{"formula": "α-cristobalite SiO2(101) with 4.9 single silanols per nm²", "case": "C atom (in C4H13N2OZr; bonded to 3 H and N; C-N 1.45 Å) of the adsorbed product of the step O-Zr(NMe2)3* + H2O → O-Zr(NMe2)2(OH)* + HNMe2 (earlier: Zr(NMe2)4 binds at O-H and loses NMe2 as HNMe2), coverage 0.61 per nm²", "xc": "r²SCAN ΔSCF on r²SCAN+rVV10 geometries", "remark": "its lab check passed, but had no case like this; the product may have lower forms", "C 1s core-electron binding energy (CEBE) from the adsorbate-free substrate's vacuum level on a scale anchored to one measured line [eV]": 291.64}